Calculated properties

Q: What does HSE06 on r²SCAN geometries give for interstitial Cu at the Lomer edge dislocation in Si (Fd-3m) (Burgers vector 1/2⟨110⟩, line along ⟨110⟩, glide plane (001), core structure: 5/7 ring, one defect per 15.4 Å of line) (remark: not checked against measurements; the crystal between the cell's cores is strongly sheared)?
A: The most stable charge state (at the core, Fermi level at mid-gap) is 1 e, the most stable charge state (in the bulk, Fermi level at mid-gap) is 1 e, the transition level above the bulk valence band (+1/0, at the core) is 0.73 eV, the transition level above the bulk valence band (0/-1, at the core) is 0.87 eV and the transition level above the bulk valence band (+1/0, in the bulk) is 1.05 eV.

Q: What does HSE06 on r²SCAN geometries give for the V_Si defect at the basal 90° Shockley partial dislocation with Si core in hexagonal SiC (P6_3mc) (4H polytype, Burgers vector 1/3⟨1-100⟩, line along ⟨11-20⟩, glide plane (0001), core structure: glide set, with the double-period reconstruction, one defect per 12.3 Å of line) (remark: not checked against measurements; a neighbour fills the vacancy at the core or in the bulk)?
A: The most stable charge state (at the core, Fermi level at mid-gap) is 1 e, the most stable charge state (in the bulk, Fermi level at mid-gap) is 1 e, the transition level above the bulk valence band (+2/+1, at the core) is 1.15 eV, the transition level above the bulk valence band (+1/0, at the core) is 1.61 eV, the transition level above the bulk valence band (0/-1, at the core) is 2.13 eV and the transition level above the bulk valence band (-1/-2, at the core) is 2.39 eV.